According to DFT-PBEsol, the band of the torsion of OH bonded to Si (one mode per cell) at the reacting site after the step O-MoCl4* + SiH4 → O-MoHCl3* + SiH3Cl (earlier: MoCl5 binds at O-H and loses Cl as HCl) on (101)-oriented alpha-cristobalite SiO₂ with 4.9 Q3 Si-OH surface sites per nm² (cell area 1.6 nm²) (remark: such values missed their lab check in r2SCAN+rVV10; the product may have lower forms) has a harmonic vibrational wavenumber ν̃ of 477 cm-1.